Calculated properties

Formula; System; Theory; Post-reaction bond distance R(Ta-N) of the newly formed bond [Å]
β-Si3N4(0001) functionalized with 6.0 NH2 and 6.0 NH per square nanometer; "reaction N-Ta(NtBu)(NEt2)2* + NH3 + NH3 → N-Ta(NtBu)(NH2)(NEt2)* + HNEt2 + NH3 (co-reactant's ligand exchange; following N-H* + Ta(NtBu)(NEt2)3 → N-Ta(NtBu)(NEt2)2* + HNEt2; the grafted Ta is bonded to one NH of the surface), 1.50 nm² surface cell"; r2SCAN+rVV10; 1.98